Simulation summary

α-PbO, Sn incorporated on the Pb sublattice ($\mathrm{Sn_{Pb}}$), 1/16 substitution
functional: HSE06@PBE
theoretical widest gap near the Fermi level: 1.843 eV
theoretical gap between filled and empty levels: 1.843 eV
measured: undoped PbO (α, P4/nmm): band gap 1.96 eV (direct)